- the gas-phase protolysis Ir(C2H4)2Cp + HI → Ir(C2H4)2I + CpH: ωB97M-V//ωB97X-D3(BJ) (remark: this method missed its lab check on activation energies; the saddle lies below the separated products) activation enthalpy at 298 K (from separated reactants, singlet path) 98.2 kJ/mol
- bare W(110), surface W atom (bonded to 10 W, and to Cl and Hf of the adsorbate; 0.1 Å above the adsorbate-free surface's top heavy atom; one of 3 alike) beside the adsorbed product of the step HfCl4 → HfCl3* + Cl*, coverage 0.88 per nm²: RPBE ΔSCF on r²SCAN+rVV10 geometries (remark: its lab check passed, but had no case like this; the product may have lower forms) core-level W 4f7/2 binding energy (from the Fermi level, calibrated to one measured line) 31.26 eV, core-level W 4f7/2 binding-energy shift (relative to the substrate's own line) -0.13 eV